DFT results

HfPdCdAl (F-43m) by MACE-MPA-0 (machine-learned potential) => lowest q = 0 optical phonon frequency ν_opt (minus sign if imaginary) 87.89 cm⁻¹
In3HfRh8 (P3m1) by DFT-PBEsol => lowest q = 0 optical phonon frequency ν_opt (minus sign if imaginary) -91.88 cm⁻¹
Sr2In6Ge (P-3m1) by DFT-PBEsol => lowest q = 0 optical phonon frequency ν_opt (minus sign if imaginary) 34.93 cm⁻¹
MnFe3PtNi (Pmm2) by PET-OMat-S (machine-learned potential) => lowest q = 0 optical phonon frequency ν_opt (minus sign if imaginary) 96.81 cm⁻¹
ZrFe2Sn (Fm-3m) by DFT-PBEsol => lowest q = 0 optical phonon frequency ν_opt (minus sign if imaginary) 205.6 cm⁻¹
AlNbO4 (P21212), biaxial ε_∥ = +0.5%, (100) plane by DFT-PBEsol => lowest q = 0 optical phonon frequency ν_opt (minus sign if imaginary) 131.5 cm⁻¹, mean electronic dielectric constant ε_∞ 5.525, n_∞ (orientational average) 2.351
PdPt6 (R-3m) by EAM (force field) => lowest q = 0 optical phonon frequency ν_opt (minus sign if imaginary) 51.15 cm⁻¹
Ta2Au2C (R-3m) by DFT-HSE06 => lowest q = 0 optical phonon frequency ν_opt (minus sign if imaginary) 60.03 cm⁻¹
Sr2SiO4 (I4/mmm) by WC => lowest q = 0 optical phonon frequency ν_opt (minus sign if imaginary) 145.2 cm⁻¹
Ag2ReF6 (P-3m1) by DFT-PBEsol => lowest q = 0 optical phonon frequency ν_opt (minus sign if imaginary) -100.8 cm⁻¹
Ge7Si (P-4m2), +1% uniaxial strain along [100] by DFT-r2SCAN => lowest q = 0 optical phonon frequency ν_opt (minus sign if imaginary) 80.65 cm⁻¹
Ti4Mn3Fe (P4/mmm) by PET-OMat-S (machine-learned potential) => lowest q = 0 optical phonon frequency ν_opt (minus sign if imaginary) 76.27 cm⁻¹
YRh2B2C (I4/mmm) by optB88-vdW => lowest q = 0 optical phonon frequency ν_opt (minus sign if imaginary) 108.8 cm⁻¹
MgScPd2 (Cmmm) by PET-MAD-S 1.6 (machine-learned potential) => lowest q = 0 optical phonon frequency ν_opt (minus sign if imaginary) 75.57 cm⁻¹
CS14 (R-3m) by MACE-MPA-0+D3(BJ) (machine-learned potential) => lowest q = 0 optical phonon frequency ν_opt (minus sign if imaginary) 27.73 cm⁻¹
CdYPd5AsP (P4mm) by MACE-MPA-0 (machine-learned potential) => lowest q = 0 optical phonon frequency ν_opt (minus sign if imaginary) 59.01 cm⁻¹
KNaSe (P4/nmm) by DFT-PBEsol => lowest q = 0 optical phonon frequency ν_opt (minus sign if imaginary) 80.30 cm⁻¹
CrFe5Ga2 (I4/mmm) by DFT-PBEsol => lowest q = 0 optical phonon frequency ν_opt (minus sign if imaginary) 163.8 cm⁻¹
LaSc3O6 (R-3) by MACE-MPA-0 (machine-learned potential) => lowest q = 0 optical phonon frequency ν_opt (minus sign if imaginary) 70.06 cm⁻¹
Fe6Si (R-3m) by DFT-PBEsol => lowest q = 0 optical phonon frequency ν_opt (minus sign if imaginary) 183.1 cm⁻¹
Y4HfNi5 (P4/mmm) by MACE-MPA-0 (machine-learned potential) => lowest q = 0 optical phonon frequency ν_opt (minus sign if imaginary) 28.42 cm⁻¹
AuPF6 (Fm-3m) by DFT (LDA) => lowest q = 0 optical phonon frequency ν_opt (minus sign if imaginary) -80.43 cm⁻¹
Nb2VSiGe5 (C2) by PET-MAD-S 1.6 (machine-learned potential) => lowest q = 0 optical phonon frequency ν_opt (minus sign if imaginary) 122.0 cm⁻¹
rhombohedral S (R-3), at 0.5 GPa by r²SCAN+D3(BJ) => lowest q = 0 optical phonon frequency ν_opt (minus sign if imaginary) 99.30 cm⁻¹